Crystal & Symmetry & Theory & Remark & Result \\
\hline
NdHfAl$_2$ & Cmcm & DFT (r2SCAN) & 4f moments left out; the magnetic order is undecided & net magnetization 0.00 μ_B/atom \\
Cu$_2$C & P$\bar{3}$m1 & DFT (r2SCAN) & - & theoretical density 7.19 g/cm^3; formation energy ΔE$_{cp}$ relative to the most competing phases 21 meV/atom; atomization energy per atom 5.11 eV per atom; total density of states (TDOS) at E$_F$ 0.19 per eV per atom \\